Calculated properties

According to PBE, δ-molybdenum mononitride (space group #186) (+3.6% uniaxial strain along [0001]) has a DOS within ~0.4 eV of EF of 0.446 states/eV per atom. At the r2SCAN level, Pb2BiVO6 (space group P4/mmm) (remark: not the ground state; doubtful: it includes the strain energy of another functional's geometry) shows a formation energy per atom of -1.55 eV per atom.